First-principles data

Q: What does rev-vdW-DF2 give for the band of the antisymmetric Hf-Cl stretch of Cl bonded to Hf (one mode per cell) at the reacting site after the step Mg-O-H* + HfCl4 → Mg-O-HfCl3* + HCl (earlier: MgCp2 binds at O-H and loses Cp as CpH, then H2O replaces the grafted group's Cp with OH, releasing CpH) on Q³ α-cristobalite SiO$_{2}$(101) surface (4.9 SiOH nm⁻²) (A$_{cell}$ = 1.6 nm²) (remark: not checked against measurements; the product may have lower forms; less sure, as it couples to atoms that were held)?
A: The infrared intensity (per cell, field normal to the surface) is 38 km/mol.